{"formula": "InAl4AsSb4", "sg": "Imm2", "xc": "HSE06", "lattice parameter a [Å]": 4.357, "b lattice parameter [Å]": 21.68, "c [Å]": 6.149, "calculated density [g/cm3]": 4.488, "mean nearest-neighbour (NN) spacing [Å]": 2.606, "average distance d_avg from Sb to the 4 nearest atoms [Å]": 2.688}
{"formula": "NiV6P", "sg": "P3", "xc": "r2SCAN", "lattice parameter a [Å]": 6.545, "c [Å]": 7.989, "calculated density [g/cm3]": 6.645, "mean nearest-neighbour (NN) spacing [Å]": 2.353, "average distance d_avg from Ni to the 12 nearest atoms [Å]": 2.606}
{"formula": "Ti2LaBaO6", "sg": "P4/mmm", "xc": "r2SCAN", "lattice parameter a [Å]": 3.971, "c [Å]": 7.901}
{"formula": "La2Cu3GaGe4", "sg": "P-4m2", "case": "Pb substituting for Ge (site 1 of 3), 1 in 16", "xc": "r2SCAN", "lattice parameter a [Å]": 4.288, "c [Å]": 10.27, "average distance from the dopant site to its 4 nearest neighbors [Å]": 2.648, "relative change in volume per atom [%]": 1.514}
{"formula": "Ru5Ni2", "sg": "R-3m", "xc": "r2SCAN", "lattice parameter a [Å]": 2.646, "c [Å]": 44.48, "calculated density [g/cm3]": 11.50, "mean nearest-neighbour (NN) spacing [Å]": 2.603, "shortest interatomic distance [Å]": 2.594}
{"formula": "Co5GeSi4", "sg": "P4/m", "xc": "r2SCAN", "lattice parameter a [Å]": 6.415, "c [Å]": 2.615, "calculated density [g/cm3]": 7.401, "mean nearest-neighbour (NN) spacing [Å]": 2.355, "shortest interatomic distance [Å]": 2.319}
{"formula": "Li2CuAsS4", "sg": "I-42m", "case": "Zn substituting for Li, 1 in 8", "xc": "r2SCAN", "lattice parameter a [Å]": 5.322, "c [Å]": 10.96, "average distance from the dopant site to its 4 nearest neighbors [Å]": 2.339, "relative change in volume per atom [%]": 0.892}
{"formula": "Al2Cu2Se3Te", "sg": "C2", "case": "phosphorus-on-selenium substitution (site 2 of 2), 1 in 12", "xc": "r2SCAN", "lattice parameter a [Å]": 12.59, "b lattice parameter [Å]": 5.674, "c [Å]": 5.707, "average distance from the dopant site to its 4 nearest neighbors [Å]": 2.279, "relative change in volume per atom [%]": -0.675}
{"formula": "AlZnCa", "sg": "C2/m", "case": "gold-on-zinc substitution, 1 in 12", "xc": "r2SCAN", "lattice parameter a [Å]": 9.597, "b lattice parameter [Å]": 5.555, "c [Å]": 5.596, "average distance from the dopant site to its 6 nearest neighbors [Å]": 2.792, "relative change in volume per atom [%]": -0.065}
{"formula": "Al3CrLa2", "sg": "P63/mmc", "case": "tungsten-on-chromium substitution, 1 in 6", "xc": "r2SCAN", "lattice parameter a [Å]": 5.816, "c [Å]": 9.193, "average distance from the dopant site to its 6 nearest neighbors [Å]": 2.792, "relative change in volume per atom [%]": -0.398}
{"formula": "Bi2AlIn", "sg": "I-42d", "case": "germanium-on-indium substitution, 1 in 8", "xc": "r2SCAN", "lattice parameter a [Å]": 6.568, "c [Å]": 13.01, "average distance from the dopant site to its 4 nearest neighbors [Å]": 2.843, "relative change in volume per atom [%]": -0.407}
{"formula": "Na2CdSiSe4", "sg": "I-42m", "xc": "HSE06", "lattice parameter a [Å]": 7.584, "c [Å]": 6.705, "calculated density [g/cm3]": 4.326, "mean nearest-neighbour (NN) spacing [Å]": 2.550, "average Se nearest-neighbor distance [Å]": 2.288}
{"formula": "Cd4SeTe3", "sg": "Pc", "case": "arsenic-on-tellurium substitution (site 2 of 3), 1 in 12", "xc": "r2SCAN", "lattice parameter a [Å]": 7.854, "b lattice parameter [Å]": 9.104, "c [Å]": 7.846, "average distance from the dopant site to its 4 nearest neighbors [Å]": 2.595, "relative change in volume per atom [%]": -1.545}
{"formula": "Zn6S3Se2Te", "sg": "P3m1", "case": "indium-on-zinc substitution (site 4 of 6), 1 in 18", "xc": "r2SCAN", "lattice parameter a [Å]": 3.988, "c [Å]": 19.64, "average distance from the dopant site to its 4 nearest neighbors [Å]": 2.695, "relative change in volume per atom [%]": 2.326}
{"formula": "Al3In2As3Sb2", "sg": "Imm2", "case": "tin-on-antimony substitution (next to 4 Al), 1 in 10", "xc": "r2SCAN", "lattice parameter a [Å]": 4.258, "b lattice parameter [Å]": 4.249, "c [Å]": 30.42, "average distance from the dopant site to its 4 nearest neighbors [Å]": 2.617, "relative change in volume per atom [%]": 0.126}
{"formula": "Zn2HgMgSe4", "sg": "I-42m", "xc": "HSE06", "lattice parameter a [Å]": 5.843, "c [Å]": 11.89, "calculated density [g/cm3]": 5.495, "mean nearest-neighbour (NN) spacing [Å]": 2.515, "average distance d_avg from Se to the 4 nearest atoms [Å]": 2.547}
{"formula": "CrNi3Te4", "sg": "P-43m", "xc": "PBEsol", "lattice parameter a [Å]": 5.586}
{"formula": "Ti4ZrN5", "sg": "I4/m", "case": "carbon-on-nitrogen substitution (next to 5 Ti and 1 Zr), 1 in 15", "xc": "PBEsol", "lattice parameter a [Å]": 6.786, "c [Å]": 4.305, "average distance from the dopant site to its 6 nearest neighbors [Å]": 2.129, "relative change in volume per atom [%]": 0.427}
{"formula": "ZrHfS2Se2", "case": "bismuth-on-selenium substitution (site 1 of 4) in a sheet, 1 in 12", "xc": "r2SCAN", "lattice parameter a [Å]": 3.705, "b lattice parameter [Å]": 12.97, "thickness excluding van der Waals radii [Å]": 3.706, "average distance from the dopant site to its 3 nearest neighbors [Å]": 3.087, "change in the in-plane area per atom [%]": -0.375}
{"formula": "AgNa2SbBr6", "sg": "R3", "case": "sulfur-on-bromine substitution (site 1 of 2), 1 in 24", "xc": "r2SCAN", "lattice parameter a [Å]": 7.244, "c [Å]": 19.57, "average distance from the dopant site to its 4 nearest neighbors [Å]": 2.690, "relative change in volume per atom [%]": -0.887}
{"formula": "CuNbHfSi2", "sg": "C2/m", "case": "tungsten-on-niobium substitution, 1 in 6", "xc": "r2SCAN", "lattice parameter a [Å]": 9.644, "b lattice parameter [Å]": 3.800, "c [Å]": 9.330, "average distance from the dopant site to its 8 nearest neighbors [Å]": 2.748, "relative change in volume per atom [%]": -0.736}
{"formula": "LaMg4Sr3", "sg": "P4/mmm", "xc": "r2SCAN", "lattice parameter a [Å]": 4.130, "c [Å]": 16.58}
{"formula": "Ta4Co5Sb5", "sg": "I-4", "case": "Ni substituting for Co (7-fold site), 1 in 10", "xc": "r2SCAN", "lattice parameter a [Å]": 9.269, "c [Å]": 5.916, "average distance from the dopant site to its 7 nearest neighbors [Å]": 2.542, "relative change in volume per atom [%]": 0.232}
{"formula": "Al4Pt3Rh", "sg": "R3", "case": "iridium-on-platinum substitution, 1 in 12", "xc": "r2SCAN", "lattice parameter a [Å]": 6.865, "c [Å]": 8.412, "average distance from the dopant site to its 13 nearest neighbors [Å]": 2.771, "relative change in volume per atom [%]": -0.207}